DFT results

crystal; symmetry; case; functional; remark; surface energy γ [J m⁻²]
RbSr2BiO5(100); Immm, no. 71; 4.2 Å thin film; HSE06 hybrid DFT; -; 0.58
MgZrNi2Bi2(110); I-42d, no. 122; 4.4 Å thin film; r2SCAN meta-GGA; -; 1.11
L10 VPt(110); -; 13.2 Å thin film; LDA (VWN); doubtful: it includes the strain energy of another functional's geometry; 3.16
CdSnAsSb; R3m; (11-20) surface, 8.9 Å film; r2SCAN+SOC; doubtful: it includes the strain energy of another functional's geometry; 0.48